DFT results

crystal; space group; system; theory; remark; result; lab value
tetragonal Sr₂Fe₂O₅; I4/mmm; -; r2SCAN+U; -; formation energy -1.60 eV/atom; Sr2Fe2O5 (Ima2): formation enthalpy = -509.6 kcal/mol (298 K)
orthorhombic PdMoF₇; Imma; -; r2SCAN+U; -; "density 3.74 g cm⁻³; E_hull (compound itself excluded from the hull) 36 meV atom⁻¹"; -
NaAlO2; Fd-3m; -; DD-r2SCANH; -; DD-r2SCANH minimum direct gap minus fundamental gap 0.00 eV; -
rhombohedral Zr₃B₄H₃; R3̄m; -; DFT (PBE); -; "density 5.96 g cm⁻³; E_hull (compound itself excluded from the hull) 93 meV atom⁻¹; atomisation energy per atom 5.73 eV/atom; density of states at the Fermi energy 0.26 per eV per atom"; -
monoclinic Mg₂Al₂Se₅; Cc; -; r2SCAN+rVV10; -; magnetization M 0.00 Bohr magnetons per atom; -
LuAuO2; R-3m; -; hybrid DFT (HSE06); -; calculated band gap E_g 3.55 eV; -
tetragonal EuNi₂As₂; P4/nmm; -; DFT (PBE); -; formation energy -0.75 eV/atom; -
K2MnI6; P21/c; -; DFT (r2SCAN); -; formation energy -0.99 eV/atom; -
ScFe6Sn6; P6/mmm; -; DFT (PBE); -; formation energy -0.10 eV/atom; -
hexagonal Cs₂HgSn; P6̄2m; -; r2SCAN+rVV10; -; "density 5.01 g cm⁻³; E_hull (compound itself excluded from the hull) 124 meV atom⁻¹; atomisation energy per atom 1.68 eV/atom; density of states at the Fermi energy 0.25 per eV per atom"; -
C15 GdMg₂; -; -; DFT (PBE); -; "shear modulus 20 GPa; Young's modulus 51 GPa"; -
tetragonal RbBeVS₄; I4̄; -; r2SCAN+rVV10; -; magnetization M 0.00 Bohr magnetons per atom; -
orthorhombic IrGe; Pnma; -; DFT (r2SCAN); -; Ge p partial density of states at the Fermi level 0.153 per eV per atom of any kind; -
tetragonal K₄TiMn₂As₄; P4̄2c; -; r2SCAN+rVV10; -; formation energy -0.66 eV/atom; -
RbScO2; R-3m; -; G0W0 with the Bethe-Salpeter equation (from r2SCAN); estimated for the indirect exciton, with the direct one at 5.56 eV; calculated optical gap E_opt from G_0W_0 plus the Bethe-Salpeter equation 5.15 eV; -
hexagonal thallium monoselenide; P6₃/mmc; -; r2SCAN+rVV10; -; "shear modulus 12.6 GPa; Young's modulus 34.9 GPa"; -
monoclinic Ta₃As₂O₁₀F; C2; -; DFT (PBEsol); -; mean atomic volume 14.8 Å3/atom; -
tetragonal K₂BaSiO₄; I4/mcm; compare: mixture; DFT (PBE); -; electronic band gap at the PBE level 2.00 eV; -
La3Os; Pnma; -; DFT (r2SCAN); -; formation energy -0.17 eV/atom; -
Zn2MnI6; P2/c; -; r2SCAN+U+rVV10; -; magnetization M 0.00 Bohr magnetons per atom; -
orthorhombic rubidium germanium tribromide; Ama2; -; r2SCAN+rVV10; -; "density 3.81 g cm⁻³; atomisation energy per atom 3.04 eV/atom"; -
orthorhombic CaEuZr₂O₆; Pmn2₁; -; DFT (r2SCAN); the magnetic order is undecided; "maximum local magnetic moment 6.64 Bohr magnetons; magnetization 0.61 T; magnetic energy difference ΔE = E_other − E_FM (lowest-energy other order) 0.0 meV per magnetic atom"; -
Tl2AuNbO4; C2/m; -; hybrid DFT (HSE06); -; calculated band gap E_g 3.03 eV; -
orthorhombic BeMnAlO₄; P2₁2₁2₁; -; r2SCAN+U; -; K_0 203 GPa; -
monoclinic dialuminum triselenide; Cc; -; HSEsol; -; "calculated direct band gap 2.86 eV; density 3.96 g cm⁻³; E_hull (compound itself excluded from the hull) 31 meV atom⁻¹"; band gap = 3.1 eV (α, monoclinic), density = 3.91 g/cm³ (monoclinic)
Ruddlesden–Popper Li₂SrTa₂O₇; Cmcm; -; DFT (r2SCAN); -; formation energy -3.05 eV/atom; -
FeF3; Cmmm; -; r2SCAN+U; -; formation energy -2.59 eV/atom; FeF3 (trigonal, R-3c): formation enthalpy = -1042 kJ/mol
Cr2CCl2; P-3m1; transition: Néel; PBE force theorem, mean field; -; MFA Néel temperature from force-theorem J_ij 1887 K; -
orthorhombic TlInI₂; Amm2; -; r2SCAN+rVV10; -; magnetization M 0.00 Bohr magnetons per atom; -
tetragonal Na₂BaP₄O₁₂; P4/nbm; -; DFT (r2SCAN); -; r2SCAN-calculated ε_inf 2.46; -
monoclinic La₂MnVO₆; P2₁/c; -; r2SCANh; -; "r2SCANh band gap 1.30 eV; minimum direct gap minus fundamental gap from r2SCANh 0.00 eV"; -
triclinic SbAsP₂Se₆; P1; -; r2SCAN+rVV10; -; mean atomic volume 26.9 Å3/atom; -